Simulation summary

| compound | case | method | remark | core-level C 1s binding-energy shift (relative to C bonded to 2 H, O and C in gaseous Si(OEt)4, after adding the adsorbate-free surface's work function) [eV] |
|---|---|---|---|---|
| clean (0001) surface of ruthenium | C atom (bonded to 2 H, O and C; one of 4 alike) of intact adsorbed Si(OEt)4, adsorbed at a surface density of 0.99 × 10¹⁴ per cm² | PBEsol ΔSCF on r2SCAN+rVV10 geometries | not checked against measurements; the hole is probably overscreened in this small cell | -0.16 |